Simulation summary

| Crystal | System | Method | Conduction band minimum below the vacuum level [eV] |
|---|---|---|---|
| germanium disulfide | free-standing 2D crystal, +1.5% in-plane uniaxial strain perpendicular to the shortest lattice vector | WC | 4.30 |